Calculated properties

With PET-OMat-S (machine-learned potential), we obtain for CsKSe (space group R-3m) a G_H of 6.32 GPa, a Young's modulus (Voigt–Reuss–Hill average) of 16.21 GPa, a ν_VRH of 0.283, a longitudinal sound speed in the polycrystalline material of 2.608 km/s, a shear sound speed (polycrystalline) of 1.434 km/s and a Debye temperature from elastic wave velocities of 133.6 K.

With PET-OMAD-S (machine-learned potential), we obtain for orthorhombic ordered In₀.₅Al₀.₅P₀.₅As₀.₅ (space group P222₁, orthorhombic) a G_H of 31.17 GPa, a Young's modulus (Voigt–Reuss–Hill average) of 80.86 GPa, a ν_VRH of 0.297, a theoretical Vickers hardness (H_v, empirical model) of 4.707 GPa, a longitudinal sound speed in the polycrystalline material of 5.023 km/s and a shear sound speed (polycrystalline) of 2.699 km/s.

With PET-OMAD-S (machine-learned potential), we obtain for tetragonal InPO₄ (space group I4₁/amd, tetragonal) a G_H of 62.33 GPa, a Young's modulus (Voigt–Reuss–Hill average) of 164.1 GPa, an elastic tensor component C11 of 236.1 GPa, an elastic tensor component C12 of 41.32 GPa, an elastic tensor component C13 of 125.6 GPa and an elastic tensor component C33 of 384.4 GPa.

Calculations on TiRuPtAl (space group P4mm) with PET-OMAD-S (machine-learned potential) yield a G_H of 88.84 GPa, a Young's modulus (Voigt–Reuss–Hill average) of 232.5 GPa, an elastic tensor component C11 of 285.2 GPa, an elastic tensor component C12 of 173.8 GPa, an elastic tensor component C13 of 138.3 GPa and an elastic tensor component C33 of 353.1 GPa.

With MACE-MPA-0 (machine-learned potential), we obtain for Be3Mg3S5Te (space group P3m1) a G_H of 24.96 GPa, a Young's modulus (Voigt–Reuss–Hill average) of 66.21 GPa, an elastic tensor component C11 of 97.81 GPa, an elastic tensor component C12 of 45.34 GPa, an elastic tensor component C13 of 37.96 GPa and an elastic tensor component C33 of 138.7 GPa.

Calculations on rhombohedral Ta₂Mo₃ (space group R3̄m, rhombohedral) with PET-OMat-S (machine-learned potential) yield a G_H of 88.58 GPa, a Young's modulus (Voigt–Reuss–Hill average) of 235.6 GPa, an elastic tensor component C11 of 344.3 GPa, an elastic tensor component C12 of 168.5 GPa, an elastic tensor component C13 of 183.0 GPa and an elastic tensor component C33 of 316.0 GPa.

With SevenNet-l3i5 (machine-learned potential), we obtain for tetragonal MnSnAl (space group P4₂/mmc, tetragonal) a G_H of 35.83 GPa, a Young's modulus (Voigt–Reuss–Hill average) of 93.17 GPa, an elastic tensor component C11 of 151.5 GPa, an elastic tensor component C12 of 31.88 GPa, an elastic tensor component C13 of 45.52 GPa and an elastic tensor component C33 of 151.1 GPa.

With PET-OMAD-S (machine-learned potential), we obtain for monoclinic ordered Cd₀.₂₅Zn₀.₇₅Se₀.₅S₀.₂₅Te₀.₂₅ (space group Cm, monoclinic) a G_H of 22.93 GPa, a Young's modulus (Voigt–Reuss–Hill average) of 60.48 GPa, a maximum zone-centre vibrational frequency of the computational cell of 281.6 cm⁻¹, an E_mix (ref. CdZn₃S₃Te and CdZn₃Se₃Te, both Cm) of 2.068 meV/atom, a ν_VRH of 0.319 and a longitudinal sound speed in the polycrystalline material of 4.013 km/s.

Calculations on orthorhombic In₂GaBAs₄ (space group Pmm2, orthorhombic) with GGA-PBEsol yield a G_H of 36.50 GPa, a Young's modulus (Voigt–Reuss–Hill average) of 93.02 GPa, a ν_VRH of 0.274, a theoretical Vickers hardness (H_v, empirical model) of 5.511 GPa, a longitudinal sound speed in the polycrystalline material of 4.585 km/s and a shear sound speed (polycrystalline) of 2.557 km/s.

Calculations on tetragonal MgLaRhSi₂ (space group I4̄m2, tetragonal) with MACE-MPA-0 (machine-learned potential) yield a G_H of 55.05 GPa, a Young's modulus (Voigt–Reuss–Hill average) of 140.5 GPa, an elastic tensor component C11 of 149.4 GPa, an elastic tensor component C12 of 73.01 GPa, an elastic tensor component C13 of 81.12 GPa and an elastic tensor component C33 of 179.2 GPa.

Calculations on monoclinic Te₄As₃PSe₂ (space group Cm, monoclinic) with PET-OMAD-S+D3(BJ) (machine-learned potential) yield a G_H of 25.44 GPa, a Young's modulus (Voigt–Reuss–Hill average) of 66.18 GPa, a maximum zone-centre vibrational frequency of the computational cell of 267.5 cm⁻¹ and a ν_VRH of 0.301.

Calculations on triclinic AgCdVSO₃ (space group P1, triclinic) with r²SCAN yield a G_H of 9.35 GPa, a Young's modulus (Voigt–Reuss–Hill average) of 25.28 GPa, a ν_VRH of 0.352, a longitudinal sound speed in the polycrystalline material of 2.969 km/s and a shear sound speed (polycrystalline) of 1.420 km/s.

Calculations on orthorhombic Bi₂OTe₂ (space group Cmc2₁, orthorhombic) with PET-OMat-S (machine-learned potential) yield a G_H of 10.60 GPa, a Young's modulus (Voigt–Reuss–Hill average) of 27.91 GPa, a ν_VRH of 0.317, a longitudinal sound speed in the polycrystalline material of 2.276 km/s, a shear sound speed (polycrystalline) of 1.179 km/s and a Debye temperature from elastic wave velocities of 126.4 K.

Calculations on hexagonal Zr₃CoNi₂Si₃ (space group P6̄2m, hexagonal) with PET-OMat-S (machine-learned potential) yield a G_H of 79.16 GPa, a Young's modulus (Voigt–Reuss–Hill average) of 202.9 GPa, an elastic tensor component C11 of 244.9 GPa, an elastic tensor component C12 of 84.18 GPa, an elastic tensor component C13 of 125.0 GPa and an elastic tensor component C33 of 237.3 GPa.

With MACE-MPA-0 (machine-learned potential), we obtain for cubic Ba₂TiSnSe₆ (space group Fm3̄m, cubic) a G_H of 14.50 GPa, a Young's modulus (Voigt–Reuss–Hill average) of 38.84 GPa, an elastic tensor component C11 of 65.60 GPa, an elastic tensor component C12 of 27.56 GPa, an elastic tensor component C44 of 12.08 GPa and a ν_VRH of 0.339.

With PET-OMat-S (machine-learned potential), we obtain for trigonal ordered In₀.₅Al₀.₅P₀.₅Sb₀.₅ (space group P3m1, trigonal) a G_H of 27.32 GPa, a Young's modulus (Voigt–Reuss–Hill average) of 69.72 GPa, an elastic tensor component C11 of 90.78 GPa, an elastic tensor component C12 of 36.53 GPa, an elastic tensor component C13 of 25.25 GPa and an elastic tensor component C33 of 111.9 GPa.

With GGA-PBEsol, we obtain for B2NP (space group P3m1) a G_H of 190.8 GPa, a Young's modulus (Voigt–Reuss–Hill average) of 444.7 GPa, an elastic tensor component C11 of 459.2 GPa, an elastic tensor component C12 of 89.33 GPa, an elastic tensor component C13 of 62.69 GPa and an elastic tensor component C33 of 664.8 GPa.

With PET-MAD-S 1.6 (machine-learned potential), we obtain for tetragonal Rb₂CdF₄ (space group I4/mmm, tetragonal) a G_H of 17.94 GPa, a Young's modulus (Voigt–Reuss–Hill average) of 47.33 GPa, an elastic tensor component C11 of 86.70 GPa, an elastic tensor component C12 of 18.25 GPa, an elastic tensor component C13 of 26.24 GPa and an elastic tensor component C33 of 77.76 GPa.

With PET-MAD-S 1.6 (machine-learned potential), we obtain for orthorhombic ordered HgS₀.₇₅Se₀.₂₅ (space group Pmm2, orthorhombic) a G_H of 12.59 GPa, a Young's modulus (Voigt–Reuss–Hill average) of 34.94 GPa, a ν_VRH of 0.388, a longitudinal sound speed in the polycrystalline material of 3.020 km/s, a shear sound speed (polycrystalline) of 1.295 km/s and a Debye temperature from elastic wave velocities of 145.2 K.

Calculations on Sr2SnF8 (space group C2/m) with GGA-PBEsol yield a G_H of 21.03 GPa, a Young's modulus (Voigt–Reuss–Hill average) of 56.17 GPa, a ν_VRH of 0.335, a longitudinal sound speed in the polycrystalline material of 4.450 km/s and a shear sound speed (polycrystalline) of 2.215 km/s.

Calculations on monoclinic BeAu₂I₃Br (space group Cm, monoclinic) with SevenNet-l3i5 (machine-learned potential) yield a G_H of 3.54 GPa, a Young's modulus (Voigt–Reuss–Hill average) of 9.09 GPa, a ν_VRH of 0.285, a longitudinal sound speed in the polycrystalline material of 1.465 km/s, a shear sound speed (polycrystalline) of 0.803 km/s and a Debye temperature from elastic wave velocities of 79.77 K.

Calculations on TiNbMoCo (space group F-43m) with SevenNet-l3i5 (machine-learned potential) yield a G_H of 32.82 GPa, a Young's modulus (Voigt–Reuss–Hill average) of 92.24 GPa, an elastic tensor component C11 of 199.8 GPa, an elastic tensor component C12 of 143.1 GPa, an elastic tensor component C44 of 36.18 GPa and a ν_VRH of 0.405.

Calculations on rhombohedral PbAlBHfSe₆ (space group R3, rhombohedral) with GGA-PBEsol yield a G_H of 14.25 GPa, a Young's modulus (Voigt–Reuss–Hill average) of 37.75 GPa, a maximum zone-centre vibrational frequency of the computational cell of 668.2 cm⁻¹, a ν_VRH of 0.325, a longitudinal sound speed in the polycrystalline material of 3.040 km/s and a shear sound speed (polycrystalline) of 1.549 km/s.

Calculations on AlAsSiSe (space group P3m1) with MACE-MPA-0+D3(BJ) (machine-learned potential) yield a G_H of 20.83 GPa, a Young's modulus (Voigt–Reuss–Hill average) of 52.17 GPa, an elastic tensor component C11 of 117.2 GPa, an elastic tensor component C12 of 37.07 GPa, an elastic tensor component C13 of 10.86 GPa and an elastic tensor component C33 of 32.97 GPa.